Simulation summary

Cl8In2PaPb (P2/m, No. 10); r²SCAN+rVV10 shifted to the HSE06 gap; absorption threshold for vertical transitions at α = 1 μm⁻¹: 4.42 eV; calculated E_onset − Eg: 1.19 eV; absorption threshold for vertical transitions at α = 10 μm⁻¹: 4.90 eV; direct-transition absorption coefficient α(589 nm): 0.00 per μm; ideal solar cell efficiency η (thickness L = 0.5 μm, direct absorption): 0.4 %
PRhTa (Pnma, No. 62); r2SCAN meta-GGA; number of 5d electrons per tantalum atom in filled states: 4.1; normalized first moment of the occupied Ta 5d projected density of states about EF: -3.49 eV; number of 4d electrons per rhodium atom in filled states: 8.2; normalized first moment of the occupied Rh 4d projected density of states about EF: -3.99 eV; number of 3p electrons per phosphorus atom in filled states: 3.5; normalized first moment of the occupied P 3p projected density of states about EF: -6.12 eV
Rb2USnSe4 (P2/m); r²SCAN+rVV10; hole effective mass along b: 0.65 m0
PtRhSn2 (Pmc21, No. 26); r2SCAN meta-GGA; resistivity–mean free path product along the worst axis: 37.7 ×10⁻¹⁶ Ω m²
AsAuO2 (C2, No. 5); r²SCAN+rVV10; stiffness coefficient c11: 156 GPa; stiffness coefficient c12: 42.4 GPa; stiffness coefficient c13: 34.7 GPa; stiffness coefficient c22: 44.4 GPa; stiffness coefficient c23: 24.6 GPa; stiffness coefficient c33: 50.2 GPa
Ba2HfS3Se (Immm, No. 71); r²SCAN+rVV10; B/G: 1.97; speed of sound (longitudinal): 4.41 km/s; shear wave velocity: 2.42 km/s; mean acoustic wave velocity: 2.70 km/s; Debye temp.: 263 K; minimum lattice thermal conductivity: 0.55 W/m·K
MnNa2Te6Zr2 (C2/m, No. 12); r²SCAN+rVV10; energy above the convex hull: 26 meV per atom; crystal binding energy relative to isolated atoms: 3.95 eV per atom; D_calc: 5.25 g/cm3; ΔHf (incl. SOC): -0.973 eV per atom
BPt4Sr (P6/mmm, No. 191); r2SCAN meta-GGA; E_form: -0.71 eV per atom
BaCoO8Se2 (R-3, No. 148); GW (G₀W₀@r²SCAN); calculated band gap: 4.01 eV
H10Mg3Rb4 (Cmce, No. 64); r2SCAN meta-GGA; rate of change of the band gap with pressure: 44.2 meV/GPa; calculated volumetric deformation potential of the energy gap: -0.99 eV; calculated direct band gap deformation potential ∂Eg,dir/∂ln V: -1.18 eV; incompressibility K: 22.3 GPa
C7H10N2 (P21/c); r²SCAN+rVV10; mean Bader charge on carbon atoms: 0.08 e; mean Bader charge on hydrogen atoms: 0.19 e; mean Bader charge on nitrogen atoms: -1.23 e
AuF (I41/amd, No. 141); r²SCAN shifted to the HSE06 gap; ordinary refractive index at 589 nm: 2.53; refractive index along the c axis at 589 nm: 2.44
Cd2InLiSe4 (Cm, No. 8); r²SCAN+rVV10; density of states effective mass for electrons: 0.16 m0; electron effective density of states (Nc) at 300 K: 1.7e+18 per cm³; CB1–CB2 separation: 1.08 eV; effective hole mass: 0.97 m0; mdh*: 1.2 m0; effective density of states in the valence band at 300 K: 3.3e+19 per cm³
MnZr3 (Immm, No. 71); r2SCAN meta-GGA; number of 4d electrons per zirconium atom in filled states: 3.2; normalized first moment of the occupied Zr 4d projected density of states about EF: -1.45 eV; number of 3d electrons per manganese atom in filled states: 5.4; normalized first moment of the occupied Mn 3d projected density of states about EF: -3.22 eV
La3AuO6 (P2/m); r2SCAN meta-GGA; stiffness coefficient c46: -7.1 GPa
Ba3La2SrTe6 (C2/m, No. 12); r²SCAN+rVV10; resistivity–mean free path product along the worst axis: 36.8 ×10⁻¹⁶ Ω m²
MnRuTi2 (Fm-3m, No. 225); r2SCAN meta-GGA; μ_0M_s: 0.13 T; spin polarization of the density of states at the Fermi level: -70 %
Cs4HCl2F (P2/m); r²SCAN+rVV10; E_form: -1.94 eV per atom
AuCrGeS3 (Cmcm, No. 63); r2SCAN meta-GGA; maximum sphere-projected spin moment: 2.73 Bohr magnetons; ΔE (lowest non-altermagnetic order minus lowest altermagnetic order): -2.9 meV per magnetic atom
CaZrIr4Si4 (P4/mmm); r2SCAN meta-GGA; closest Si–Si contact distance: 2.32 Å; shortest Ir–Si bond length: 2.37 Å; shortest Zr–Si bond length: 3.07 Å; shortest Ca–Si bond length: 3.10 Å
GeIrSe (P21/c, No. 14); r2SCAN meta-GGA; CBM effective mass: 0.52 m0
Ag2Zr (I4/mmm, No. 139); r2SCAN meta-GGA; Bader volume averaged over Zr sites: 15.6 Å3; Bader volume averaged over Ag sites: 20.6 Å3
Fe4Si7Zr4 (I4/mmm, No. 139); r2SCAN meta-GGA; D(EF): 0.38 per eV per atom
HgRb6Se4 (P63mc, No. 186); r²SCAN+rVV10; effective mass of holes in the a–b plane: 10 m0; effective mass of holes in the c direction: 1.4 m0